DFT results

Within transition-state theory on optB88-vdW//r2SCAN+rVV10 (no better than guessing on published processes), the initial uptake of tricarbonyl(trimethylenemethane)ruthenium with no inhibitor on uncovered TiC(100) compared with amorphous SiO2 having an OH density of 4.1 nm⁻² (under 10 Pa of precursor) (remark: r2SCAN+rVV10 missed its lab check on sticking probabilities; first steps on ideal surfaces, not a film's selectivity; one patch of a glass that a learned potential made; the limits are for a further step that takes 1 s or no time; the reference surface relaxed to a lower form; the slab has a lower form; this approach missed its lab check on selectivity; uptake on TiC(100) may be too low) is found to have a lower limit of log10 of the uptake rate on TiC(100) over that on SiO2 (150 °C) of 2.1, a lower limit of log10 of the uptake rate on TiC(100) over that on SiO2 (250 °C) of 1.3, a lower limit of log10 of the uptake rate on TiC(100) over that on SiO2 (350 °C) of -0.2, a upper limit of log10 of the uptake rate on TiC(100) over that on SiO2 (150 °C) of 4.6, a upper limit of log10 of the uptake rate on TiC(100) over that on SiO2 (250 °C) of 5.5 and a upper limit of log10 of the uptake rate on TiC(100) over that on SiO2 (350 °C) of 6.4.